amorphous Al2O3 with 7.2 OH/nm², reaction Mo(CO)6 → Mo(CO)5* + CO at a full inhibitor layer of CF3COOH (bound by CF3COOH + OH* → C2O2F3* + H2O; 3.6 per nm²), less one molecule per cell,, 1.11 nm² surface unit cell, gas-phase pressure of 10 Pa
functional: transition-state theory on ωB97M-V//r2SCAN+rVV10
remark: not checked against measurements; one patch of a glass that a learned potential made; the slab has a lower form; with estimated vibrations
decadic logarithm of the rate coefficient in s⁻¹ for reaction out of the adsorbed state at 250 °C: -3.5

amorphous HfO2 with 6.7 OH/nm², reaction O-H* + Hf(MeCp)2Me(OMe) → O-Hf(MeCp)2Me* + MeOH (Hf(MeCp)2Me(OMe) = methoxo(methyl)bis(methylcyclopentadienyl)hafnium) at a full inhibitor layer of butylphosphonic acid (bound by BuPO3H2 + OH* → PC4H10O3* + H2O; 3.3 per nm²), less one molecule per cell,, 1.19 nm² surface unit cell, gas-phase pressure of 10 Pa
functional: transition-state theory on optB88-vdW//r2SCAN+rVV10
remark: not checked against measurements; from a constrained structure, not a true saddle; one patch of a glass that a learned potential made; with estimated vibrations
decadic logarithm of the rate coefficient in s⁻¹ for reaction out of the adsorbed state at 250 °C: 1.5